PBEsol predicts that the neutral point defect V$_{\mathrm{Bi}}$ (site 2 of 3) in monoclinic LaBi$_3$Fe$_4$O$_{12}$ [No. 6] (supercell of 40 atoms) (remark: doubtful: the moment doesn't fit the electron count, so bands are partly filled on this k-mesh) has a mean density of states in a window of roughly ±0.4 eV centred on E$_F$ of 0.513 states/eV per atom, an electron spin polarization in an energy window around E$_F$ of -52.91 %, a net magnetic moment of the simulation cell (spin only) of 25.59 Bohr magnetons and a maximum atom-resolved spin moment of 2.832 Bohr magnetons.
PBEsol gives the neutral point defect V$_{\mathrm{Ti}}$ (site 4 of 5) in orthorhombic Ti$_{12}$InSn$_3$ [No. 47] (supercell of 32 atoms) a mean density of states in a window of roughly ±0.4 eV centred on E$_F$ of 1.461 states/eV per atom.
HSE06 gives the point defect Ge$_{\mathrm{Si}}$ in orthorhombic TaCoSi [No. 62] (on 1 of 8 sublattice sites) a mean density of states in a window of roughly ±0.4 eV centred on E$_F$ of 0.209 states/eV per atom.
r2SCAN gives the point defect Sn$_{\mathrm{Ga}}$ in hexagonal SrAg$_3$Ga$_2$ [No. 191] (on 1 of 12 sublattice sites) a mean density of states in a window of roughly ±0.4 eV centred on E$_F$ of 0.431 states/eV per atom.
HSE06 gives a thin (100)-oriented layer of ordered W$_{0.75}$Mo$_{0.25}$C (~7 Å slab cut parallel to {11-20} of the hexagonal parent structure, with Cr occupying the outermost Mo sites) a mean density of states in a window of roughly ±0.2 eV centred on E$_F$ of 0.214 states/eV per atom.
PBEsol predicts that the (010) face of orthorhombic Sc$_6$Ir$_5$Pt [No. 65] (6.6 Å thin film) has a calculated electronic band gap of 0.0 eV.
PBEsol predicts that the (110) surface of GdCu [Pm-3m] (12.2 Å film) has a mean density of states in a window of roughly ±0.2 eV centred on E$_F$ of 1.101 states/eV per atom, an electron spin polarization in an energy window around E$_F$ of -12.74 % and a maximum atom-resolved spin moment of 7.018 Bohr magnetons.
HSE06 gives Sb substituting for Si in Cu2MnSiSe4 [I-42m] (1 in 4) (remark: doubtful: the moment doesn't fit the electron count, so bands are partly filled on this k-mesh) a calculated width of the largest electronic gap close to E$_F$ of 0.473 eV, a calculated E$_{LUMO}$ − E$_{HOMO}$ of 0.000 eV, a net magnetic moment of the simulation cell (spin only) of 19.5 Bohr magnetons and a maximum atom-resolved spin moment of 4.474 Bohr magnetons.
r2SCAN gives the neutral point defect N$_{\mathrm{i}}$ in cubic ScZr$_6$N$_8$ [No. 225] (supercell of 30 atoms) a mean density of states in a window of roughly ±0.4 eV centred on E$_F$ of 0.180 states/eV per atom.
PBEsol predicts that monoclinic Mo$_8$P$_5$ [No. 6] has a mean density of states in a window of roughly ±0.4 eV centred on E$_F$ of 0.555 states/eV per atom.
PBEsol gives the (110) surface of NbNi2 [Cmcm] (7.7 Å film) a surface energy σ of 2.5 J/m^2.
EAM (force field) gives tetragonal Ag$_4$Cu [No. 123] a volume per atom of 16 Å³ per atom.
HISS gives the point defect Mo$_{\mathrm{Ru}}$ in tetragonal Ti$_4$RuNi$_3$ [No. 123] (on 1 of 4 sublattice sites) a mean density of states in a window of roughly ±0.4 eV centred on E$_F$ of 0.722 states/eV per atom.
LDA predicts that the point defect Cd$_{\mathrm{Tl}}$ in monoclinic RbTlIn$_2$I$_4$ [No. 10] (on 1 of 4 sublattice sites) (remark: doubtful: it includes the strain energy of another functional's geometry) has a substitution energy E$_{sub}$ of 1.5 eV.
r2SCAN gives monoclinic MnAl$_5$ [No. 11] a unit cell dimension a of 3.137 Å, a b lattice parameter of 8.333 Å and a c of 6.953 Å.
BEEF-vdW gives the neutral point defect Pb$_{\mathrm{Hg}}$ in monoclinic PbSn$_2$HgTe$_4$ [No. 10] (supercell of 32 atoms) a mean density of states in a window of roughly ±0.4 eV centred on E$_F$ of 0.304 states/eV per atom.
MS-B86bl predicts that Sc2As [P4/nmm] has a volume per atom of 20 Å³ per atom.
SevenNet-0 (machine-learned potential) gives monoclinic AgAuNi$_6$In$_2$ [No. 8] a transverse wave speed c$_T$ in a polycrystalline solid of 1.623 km s⁻¹ and a Θ$_D$ (elastic) of 225.6 K.
r2SCAN predicts that NbMo2WIr8Al4 [I4/mmm] has a volume per atom of 14 Å³ per atom.
optB88-vdW gives the (100) face of tetragonal SrAu$_2$Ag$_2$ [No. 139] (4.1 Å thin film) (remark: doubtful) a mean density of states in a window of roughly ±0.2 eV centred on E$_F$ of 0.249 states/eV per atom.
PET-OMat-S (machine-learned potential) predicts that NbRhCoGa [F-43m] has a K$_0$ of 186 GPa.
HSE06 gives cubic MgYAuCu [No. 216] (remark: doubtful: it includes the strain energy of another functional's geometry) a ΔE$_f$ of -0.5 eV atom⁻¹.
PBEsol gives the (100) face of orthorhombic AgCuF$_3$ [No. 62] (5.5 Å thin film) (remark: doubtful) a magnetic moment per atom of 0.0 μB per atom.
LDA gives a neutral As vacancy (site 3 of 3) in Al6As5Sb [R3] (48-atom cell, from the pure elements) (remark: doubtful: it includes the strain energy of another functional's geometry) an E$_{form}$ of 3.8 eV.